crystal & symmetry & case & theory & remark & result \\
\hline
α-cristobalite SiO2(101) with 4.9 Si-CH3 per nm² & - & etch step (*O)3Si(CH3) + HF(g) → (*O)3SiF + CH4(g) (HF replacing CH3), surface area of 1.63 nm² per cell & r2SCAN+rVV10 & - & zero-point energy contribution to the activation energy from the adsorbed state -0.08 eV; zero-point vibrational energy correction to the TS energy, with separated reactants as the zero of energy -0.01 eV; zero-point energy change upon adsorption prior to reaction 0.08 eV; zero-point energy correction to the reaction energy, from separated reactants to separated products 0.04 eV \\
the gas-phase dissociative ionization e⁻ + tBu → Me2C=CH2 + H⁺ + 2 e⁻ & - & parent molecule: tert-butyl radical & ωB97M-V//ωB97X-D3(BJ) & not checked against measurements & thermochemical threshold at 0 K 14.97 eV \\
amorphous InGaZnO4 with a low mass density of 5.53 g cm⁻³ & - & O atom (neighbours Ga at 1.90 Å (which has 4 O), Zn at 1.96 Å (5 O), In at 2.07 Å (4 O); 2.66 Å from the defect) at an O vacancy (charge 0; the missing O was bonded to 4 In; nearest metals In at 2.0 Å, In at 2.1 Å, In at 2.5 Å, In at 2.5 Å and Ga at 3.5 Å) & LAK ΔSCF on r2SCAN geometries & not checked against measurements; a learned potential made the glass & O 1s binding energy relative to the average for oxygen in the defect-free film 0.26 eV \\
N at the Cu(111)/α-quartz SiO2(0001) coincidence interface with O-terminated SiO2 & - & ground-state solute site, one solute per 0.66 nm² of interface, lattice-matched at 4:1 surface cells with a 0° twist, SiO2 strained by 2.8% and 2.8% & r²SCAN & an idealized interface, with no sites tried inside the SiO2 & nearest Cu neighbor distance of the N solute 1.82 Å; Bader charge on the N solute atom -1.20 e; N solute Voronoi volume 8.2 Å^3 \\
interstitial C at the coincidence interface of B20 CoSi(001) with bcc Ta(110) & - & Γ = 1/1.15 atoms/nm², 6:15 interface supercell, twisted by 1°, Ta lattice strained 2.7% and -3.2% & RPBE & the same calculation in r2SCAN missed its lab check; an idealized interface, with no sites tried inside the Ta; the interface was relaxed in a higher electronic state; the host has moments that may be an artifact; the conductor would break within itself first & solute-induced change in the work of separation per solute atom in the Rice-Wang model, solute on the Ta side after fracture (negative = embrittling) -0.66 eV \\
w-GaN:Sc with Sc at 29.2% of cation sites & - & zero external stress, random alloy modelled by one Ga34Sc14N48 SQS, no domain walls & PBEsol & not checked against measurements & C11 280 GPa; C12 136 GPa; C13 118 GPa; C33 244 GPa; C44 74 GPa \\
GeCl2Br⁻ + Cl dissociation channel of electron attachment to an isolated GeCl3Br molecule & - & - & ωB97M-V//ωB97X-D3(BJ) & not checked against measurements & thermochemical threshold at 0 K -0.15 eV \\
the Σ13 (320)[001] symmetric tilt grain boundary in bcc Ta & - & - & PBEsol + Landauer transport & the same calculation in r2SCAN missed its lab check & resistance-area product 0.566 fΩ m²; average probability of electron reflection 50.1 %; G/A (Landauer) 0.8846 ×10¹⁵ S/m² \\
atomic O adsorbed on bare Rh(111) & - & coverage 1.01 per nm² & vdW-DF2 & the same calculation in r2SCAN+rVV10 missed its lab check & E_ads (negative for stable adsorption) -4.76 eV; adsorption energy relative to ½ O2 -2.06 eV \\
reaction Mo((CH3)3CN)2Cl2* + Si(CH3)3* → Mo((CH3)3CN)2Cl* + SiCl(CH3)3* on Mo(110) & - & - & RPBE//rev-vdW-DF2 & this method puts whole depositions too far uphill & surface reaction energy ΔE, each adsorbate in its own cell 0.91 eV \\
gas-phase F-loss channel [GeF(NH2)3]⁺ → [Ge(NH2)3]⁺ + F & - & - & ωB97M-V//ωB97X-D3(BJ) & not checked against measurements & fragmentation energy at 0 K 2.45 eV \\
wurtzite aluminium nitride & - & vacant Al site, charge -2, spin 1/2, about Cs symmetry, nucleus: N with 4 Al at 1.89 to 1.90 Å, 2.89 Å from the atom with the most spin, mean of 2 alike & PBEsol on HSE06 geometries & - & isotropic hyperfine parameter A_iso of ¹⁴N 2.57 MHz; ¹⁴N anisotropic hyperfine constant b (A∥ = a + 2b) 2.18 MHz; ¹⁴N nuclear quadrupole coupling constant -0.05 MHz; integrated spin magnetization in the atom's Voronoi volume 0.039 electrons \\
amorphous Ga-Zn mixed oxide with a molar Ga-to-Zn ratio of 2:1 & - & O atom (bonded to 3 Ga and 1 Zn; to 2 Ga and 1 Zn without the defect; 3.29 Å from the defect) at interstitial H (charge -1; as a hydroxyl; nearest metals Ga at 2.4 Å, Zn at 2.4 Å, Ga at 2.7 Å, Ga at 2.9 Å and Ga at 2.9 Å) & r²SCAN & not checked against measurements; a learned potential made the glass; metals trap two of the electrons, and in HSE06 such forms are almost never as stable as charge +1; includes a lasting rearrangement of the glass; without the cell's charged background, about 0.2 eV higher per unit of positive charge; with the core hole its sign may differ & initial-state contribution to the O 1s binding energy shift from the average over O atoms in the defect-free film -0.71 eV; initial-state contribution to the O 1s binding energy shift, referenced to the same atom with no defect present -0.19 eV \\
amorphous In-Ga-Zn oxide (In:Ga:Zn = 10:1:1) & - & In atom (with a share of the trapped electrons; neighbours O at 2.09, 2.15, 2.34 and 2.37 Å; nearest metal Zn at 3.14 Å; 1.75 Å from the defect) at an O vacancy (charge 0; the missing O was bonded to 2 In and 1 Zn; nearest metals In at 1.7 Å, In at 1.9 Å, Zn at 2.1 Å, In at 3.4 Å and In at 3.5 Å) & r²SCAN & not checked against measurements; a learned potential made the glass; it may ionize in a larger cell; with the core hole its sign may differ & initial-state contribution to the In 1s binding energy shift from the average over In atoms in the defect-free film 0.01 eV; initial-state contribution to the In 1s binding energy shift, referenced to the same atom with no defect present 0.51 eV \\
cubic indium(III) phosphide & F-43m & Sb at the In position, charge state +2, free-carrier scattering neglected, defect concentration 1 × 10²⁰ cm⁻³ & HSE06 (partly with r2SCAN force constants) + T-matrix and Boltzmann transport & the same calculation in r2SCAN missed its lab check on dopants that give free carriers; the defect's scattering is probably a little low & mean defect scattering rate of 0.5 THz phonons 0.0060 ns⁻¹; mean defect scattering rate of 1 THz phonons 0.11 ns⁻¹; mean defect scattering rate of 1.5 THz phonons 2.4 ns⁻¹; mean defect scattering rate of 2 THz phonons 37 ns⁻¹; mean defect scattering rate of 3 THz phonons 38 ns⁻¹ \\
dissociation of gaseous OsBr into Os and Br atoms & - & - & ωB97M-V//ωB97X-D3(BJ) & not checked against measurements; includes a large, rough spin-orbit shift & bond strength (BDE, 0 K) 2.89 eV \\
hexagonal tungsten monocarbide (WC) & P-6m2 & unsupported (0001) film with a thickness of 0.99 nm, made, 7 atomic layers thick, W-terminated top and bottom, current in the [1-100] direction at 300 K & PBEsol + non-self-consistent spin-orbit coupling on rescaled r2SCAN geometries & not checked against measurements & G_ball/W (ΔE_F = -0.2 eV) 6.96 G₀/nm; G_ball/W (ΔE_F = -0.1 eV) 6.97 G₀/nm; G_ball/W (ΔE_F = +0.1 eV) 6.56 G₀/nm; G_ball/W (ΔE_F = +0.2 eV) 6.08 G₀/nm \\
gas-phase reaction TeMe(NCO) → TeMe + NCO & - & - & PBE0-D3(BJ) & - & d(Te-N) to the leaving ligand in the reactant 2.013 Å; Wiberg-Mayer bond order to the leaving group (total) 0.78; relaxed force constant of the bond that breaks 251 N/m; QTAIM charge of the leaving ligand in the reactant -0.60 e; bond snapping energy (electronic, unrelaxed fragments) 286 kJ/mol \\
fluorine adatom on a single layer of InSe in vacuum, with no substrate & - & - & r2SCAN+rVV10 & the same atoms are lower as another defect; not checked against measurements & binding energy of the free neutral atom to the sheet (positive if bound) 2.27 eV \\
hexagonal rhodium monoboride & - & - & r2SCAN with spin–orbit coupling & not checked against measurements & combined area of the spin-up and spin-down Fermi surfaces 16.6 Å⁻²; ⟨v_F⟩ 8.65 ×10⁵ m/s; N(E_F) 0.126 states/(eV atom) \\
cubic GaLi2Rh & F-43m & - & r²SCAN & not checked against measurements & Li s contribution to the projected density of states at the Fermi level 6 %; percentage Li p character of the projected density of states at the Fermi level 3 %; Rh s contribution to the projected density of states at the Fermi level 7 %; percentage Rh p character of the projected density of states at the Fermi level 2 %; Rh d-orbital share of the PDOS at E_F 38 %; Ga s contribution to the projected density of states at the Fermi level 4 % \\
InAs (F-43m) at a substitutional Ge doping level of 2.8×10²⁰ cm⁻³ (In-site dopant fraction x = 1.56%) & - & periodically arranged neutral impurities, cell dimensions from r2SCAN+rVV10 for the undoped crystal, no spin-orbit interaction & r²SCAN & not checked against measurements & ε_F − ε_c for rigid undoped-host bands at matched electron concentration 1.201 eV; g(E_F) of the undoped host in the rigid-band model at equal electron concentration 1.8e+21 per eV per cm³ \\
amorphous In-Ga-Zn oxide (In:Ga:Zn = 2:1:2) & - & Zn atom (bonded to 4 O; 3.16 Å from the defect) at an O vacancy (charge +2; the missing O was bonded to 2 In and 2 Zn; nearest metals In at 2.4 Å, Zn at 2.7 Å, In at 2.8 Å, Zn at 3.2 Å and In at 3.6 Å) & HSE06 on r2SCAN geometries & such values missed their lab check; a learned potential made the glass; includes a lasting rearrangement of the glass & nuclear quadrupole coupling constant C_Q of ⁶⁷Zn 24.2 MHz \\
elementary step TiNI2* → TiI2* + N* over the TiN(100) facet terminated by both nitrogen and titanium & - & - & r2SCAN+rVV10//rev-vdW-DF2 & this method puts whole depositions too far uphill & surface reaction energy ΔE, each adsorbate in its own cell 3.00 eV \\